Calculated properties

| Compound | Symmetry | Case | Method | Remark | Average distance between the defect Mg atom and 3 neighboring N atoms [Å] |
|---|---|---|---|---|---|
| beta-Si$_{3}$N$_{4}$ | #176 | $\mathrm{Mg_{Si}}$-$\mathrm{Si_{N}}$ complex, net charge -2, C1 with pseudo-Cs symmetry | PBEsol at r2SCAN's lattice | further local modes may be missing | 1.915 |